First-principles data

* clean Si(001)-(2×1) surface, band of the bend of SiH bonded to C and two Si (mixed with the skeletal bend at C bonded to four Si; C-Si stretch of SiH2 bonded to C and Si; the highest in wavenumber of 3 such; one mode per cell) at the reacting site after the step Si2H6(g) → Si2H5* + H* (at the two atoms of one dimer (bare Si and bare C)), 2.4 nm² per periodic cell: rev-vdW-DF2 (remark: not checked against measurements; the product may have lower forms) IR band intensity per simulation cell (electric field along the surface normal) 2.2 km/mol
* amorphous SiO2 with 4.1 OH per nm², band of the bend of OH bonded to Si (mixed with the Si-O stretch of OH bonded to Si; motion of the slab's own bonds; the higher in wavenumber of 2 such; one mode per cell) at the reacting site before the step O-H* + SiPh(OMe)3 → O-SiPh(OMe)2* + MeOH, 1.5 nm² cell: r2SCAN+rVV10 (remark: not checked against measurements; one small patch, and a learned potential made the glass; less sure, as it couples to atoms that were held) IR band intensity per simulation cell (electric field along the surface normal) 79 km/mol